Computed values

According to DFT (r2SCAN), Ti2In2C (R-3m, #166) has a mean interband ε2 from 800 to 2500 nm of 25.
According to DFT (r2SCAN), CaLaNiPd (Amm2) has a mean interband ε2 from 800 to 2500 nm of 29.